{"compound": "Ga2ZnGeN4(110) slab", "space_group": "Pmn21", "method": "DD-RSH-CAM, as a correction to r²SCAN+rVV10", "electron affinity by DD-RSH-CAM [eV]": 3.03, "ionisation energy by DD-RSH-CAM at the most stable face [eV]": 6.78}